| Crystal | Space group | Case | Theory | Remark | Result |
|---|---|---|---|---|---|
| tetragonal HfPb₄Ba₂O₈ | I4/mmm | under 6 GPa pressure | LAK | - | calculated E_g 1.20 eV |
| tetragonal InTe | I4/mcm | -2.4% biaxial strain in the (100) plane, other dimensions held | BEEF-vdW | - | total energy per atom referenced to zero strain 6.718 meV atom⁻¹; average in-plane stress (tensile positive) -1.344 GPa |
| orthorhombic Ni₂YB₂ | Fddd | +2% [001] uniaxial strain | PBEsol | - | V/N 12.1 Å3/atom |
| SnC | Fm-3m | - | PET-MAD-S 1.6 (machine-learned potential) | - | formation energy 1.25 eV/atom |
| Ag2Si3 | P-3m1 | - | r²SCAN | - | V/N 18.5 Å3/atom |
| rhombohedral SrRbCl₃ | R3̄ | - | GW (G0W0 from r2SCAN) | - | calculated E_g 8.28 eV |
| monoclinic MnBa₂P₂O₈ | C2/m | under biaxial strain of -1.6% in the (001) plane | PBEsol+DMFT | - | maximum dynamically screened moment of a d shell in the paramagnetic state 4.844 μB; largest instantaneous d-shell magnetic moment 4.859 μB |
| triclinic SnHf₃Cd₄O₁₂ | P1̄ | +1.5% [001] uniaxial strain | PET-OMat-S (machine-learned potential) | - | V/N 12.8 Å3/atom |
| Ta2WB6 | R-3m | +2% uniaxial strain along [11-20], other dimensions held | MS-PBEl | - | calculated E_g 0.00 eV |
| monoclinic V₂Mn₂Se₃S₃ | Pm | - | MACE-MPA-0 (machine-learned potential) | - | lowest optical phonon frequency at Γ (imaginary shown as negative) 81.23 cm⁻¹ |
| monoclinic IrSbTe | P2₁/c | - | HSEsol | - | calculated E_g 0.41 eV |
| FeRu7 | Fm-3m | - | MACE-MPA-0 (machine-learned potential) | - | V/N 13.7 Å3/atom |
| BaYTi2O6 | P4/mmm | - | PBEsol | - | formation energy -3.25 eV/atom |
| orthorhombic Ga₂Ag₂Se₃S | Fmm2 | at the lattice parameters of In₂Ga₂Se₃S | r²SCAN | doubtful: the cells may differ in a second way, such as a distortion that only some of them made, so their differences needn't come from the stated change | electron band mass 0.17 m_e |
| Hf2ZrTiSe8 | P2 | -1.6% biaxial strain in the (100) plane | r2SCAN+D3(BJ) | - | lattice parameter a 6.190 Å; b 7.304 Å; c-axis lattice parameter 6.318 Å; ρ 6.556 g/cm^3; average nearest-neighbor distance ⟨d_NN⟩ 2.600 Å; d_min(Ti–first shell) 2.560 Å |
| TiMnTe8 | P422 | - | r²SCAN | - | magnetization M 0.36 μB per atom |